First-principles data

- amorphous Al₂O₃ capacitor with TaN(001) electrodes and 4.8 excess O atoms per nm², added Ta atom (bonded to 6 O at 1.86 to 2.35 Å and 1 N at 2.17 Å; 2.4 Å into the amorphous Al2O3 from the electrode's outer plane) at Ta on Al's site (2.4 Å into the amorphous Al2O3 from the electrode's outer plane) in a stack: PBEsol ΔSCF on r²SCAN geometries (remark: atoms' shifts narrowly missed their lab check; one small model of the interface; the stack has a lower, rebuilt form; a final state screened by an electron from the metal, up to 1 eV under the poorly screened one) EB^F(Ta 4f, solid) − EB^V(Ta 4f, TaF₅ gas) -9.60 eV, Ta 4f XPS chemical shift from the mean line of the electrode interior in the defect-free stack 1.68 eV, initial-state part of ΔEB(Ta 4f) w.r.t. the mean EB of interior electrode sites with the defect absent 1.41 eV, final-state shift ΔE_final(Ta 4f) from the defect-free electrode-interior average 0.27 eV